Computed values

Compound, Space group, System, Theory, Remark, Result, measured
ilmenite CdSnO3, R-3, "Cu substituting for Cd, 1 in 8", HSE06, doubtful, theoretical largest gap near EF 2.559 eV, "undoped CdSnO3 (ilmenite, R-3): band gap 3.07 eV"
Ba2P7I, "P21/m, monoclinic", -, HSE06, -, theoretical largest gap near EF 2.527 eV; theoretical gap between the highest occupied and lowest unoccupied levels 2.527 eV, -
Pb5SnS6, "C2/m, monoclinic", "V(Pb)× (site 3 of 3), supercell of 36 atoms", HSE06, -, theoretical largest gap near EF 0.457 eV, -
LiFeTi2O6, "R3, rhombohedral", -, AM05, not the ground state, theoretical largest gap near EF 0.710 eV; theoretical gap between the highest occupied and lowest unoccupied levels 0.710 eV, -